Formula & Case & Functional & Remark & Mo 3d5/2 core-level binding energy (CLBE, Fermi-level reference, aligned to one measured peak) [eV] & Mo 3d5/2 chemical shift referenced to the substrate's own Mo 3d5/2 line [eV] \\
\hline
bare Mo(110) & surface Mo atom (bonded to H and 10 Mo; level with the adsorbate-free surface's top heavy atom) beside intact adsorbed Hf(NEt2)4, coverage 0.65 per nm² & PBEsol ΔSCF on r2SCAN+rVV10 geometries & its lab check passed, but had no case like this & 227.65 & -0.25 \\